Formula	Symmetry	System	Functional	Remark	Result
MnCo$_5$	P$\bar{6}$2m	-	MEAM (force field)	without LO-TO splitting	highest-frequency Γ mode without LO–TO splitting 266 cm⁻¹
AsPO$_2$F$_6$	P$\bar{1}$	at 2 GPa	HSE06+D3(BJ)	-	lowest optical-branch frequency at the BZ center (negative for an imaginary mode) 47.53 cm⁻¹
CsSnFBr$_2$	P2$_1$/m	-	vdW-DF2	-	formation enthalpy -1.98 eV per atom
Al$_4$PAs$_3$	Amm2	-	PET-OMat-S (machine-learned potential)	-	formation enthalpy -0.51 eV per atom
Ag$_2$HfP$_2$	P$\bar{3}$m1	-	PET-MAD-S 1.6 (machine-learned potential)	without LO-TO splitting	highest-frequency Γ mode without LO–TO splitting 304 cm⁻¹
BiFeB2O6	R-3	-	r²SCAN+rVV10	not the ground state	net magnetization 0.50 μB per atom
LuScB2O6	R-3	+1% uniaxial strain along [0001], other dimensions held	HSE06+BSE	doubtful	binding energy E$_b$ of the lowest-energy direct exciton 1.002 eV; lowest optically allowed excitonic transition energy 5.542 eV; n$_{BSE}$(589 nm) 1.913
Mg$_6$SeS$_5$	P$\bar{6}$2m	-	DFT-LDA	-	direction-averaged optical dielectric constant 5.741; zero-frequency electronic refractive index (directional average) 2.396; extraordinary minus ordinary refractive index 0.006
Zr2Ti4CuAgN2	I4/mmm	-	r²SCAN+D3(BJ)+SOC	-	formation enthalpy -0.87 eV per atom
A15 V$_3$Co	-	-	WC	-	DOS near E$_F$ (about ±0.2 eV) 0.802 states/eV per atom
CaMgAl	P$\bar{6}$2m	-	PET-OMat-S (machine-learned potential)	-	formation enthalpy -0.15 eV per atom
MgZn$_4$S$_4$Te	P1	-	DFT-LDA	-	volume 20.9 Å³/atom
TiRhSb	F$\bar{4}$3m	lattice parameters set to TiRhBi values	HLE17	-	calculated energy gap 0.71 eV
Ag2GeS3	Cc	-	DFT (PBEsol)	-	lowest optical-branch frequency at the BZ center (negative for an imaginary mode) 23.70 cm⁻¹
CaY$_2$AlO	P4/mmm	-	hybrid DFT (HSE06)	without LO-TO splitting	highest-frequency Γ mode without LO–TO splitting 400 cm⁻¹
CaAl$_2$La	Fm$\bar{3}$m	-	vdW-DF-cx	doubtful: it includes the strain energy of another functional's geometry	formation enthalpy -0.31 eV per atom